trigonal Ga₂TeSe (space group P3m1, trigonal), -0.8% equibiaxial strain in (0001) / r2SCAN+D3(BJ) / strain normal to the (0001) plane 0.464 %
tetragonal K₂PbSnCl₆ (space group P4/mmm, tetragonal) / r2SCAN meta-GGA / density 2.937 g/cm³ / mean distance to the nearest neighbour 3.000 Å / lattice constant a 5.584 Å / lattice constant c 11.18 Å / mean distance from the Cl site to its 2 nearest neighbours 2.793 Å
tetragonal ZrVRuSi₂ (space group I4̄m2, tetragonal) / SevenNet-0 (machine-learned potential) / lowest optical phonon at the zone centre (negative if imaginary) 128.4 cm⁻¹
rhombohedral Si₆C (space group R3m, rhombohedral), -2.25% axial strain in the [112̄0] direction / DFT (PBEsol) / lattice constant a 3.621 Å / lattice constant c 63.60 Å / density 2.529 g/cm³ / mean distance to the nearest neighbour 2.145 Å / shortest distance from Si to its first shell of neighbours 1.909 Å / longest distance from Si to its first shell of neighbours 2.342 Å